Computed values

## RuReP in Pnma
r²SCAN results
total magnetic moment per atom: 0.00 μB/atom

## sillimanite (Al₂SiO₅) in Pnma
r²SCAN results
total magnetic moment per atom: 0.00 μB/atom

## Al₂Mo₃C in P4₁32
GGA-PBEsol results
total magnetic moment per atom: 0.00 μB/atom

## BaTi₂O₅ (barium dititanate) in C2
HSE results
total magnetic moment per atom: 0.00 μB/atom

## RuZn16Ge8Si7As32 in P-4
r2SCANh results
total magnetic moment per atom: 0.00 μB/atom

## WScO₄Cl in P4/nmm
r²SCAN results
total magnetic moment per atom: 0.00 μB/atom

## Zn₂Ir₁₂Sc₄CsGe₂ in I4/mmm
r²SCAN results
total magnetic moment per atom: 0.00 μB/atom

## ZnLi₂Na₂TeO₆ in Fddd
r²SCAN results
total magnetic moment per atom: 0.00 μB/atom

## ordered Ga₃.₅Al₃.₅O₉ in R32
r2SCAN+rVV10 results
total magnetic moment per atom: 0.00 μB/atom

## Nd₂Li₂Si₃ in Cmcm
r²SCAN results
remark: 4f moments left out
total magnetic moment per atom: 0.00 μB/atom

## HfZrTeSe3 in C2/m
HSE results
total magnetic moment per atom: 0.00 μB/atom

## NiCo in R3̄m
r²SCAN results
total magnetic moment per atom: 1.28 μB/atom
measured: Co0.5Ni0.5 (alloy, Fm-3m): saturation moment per atom = 1.14 μB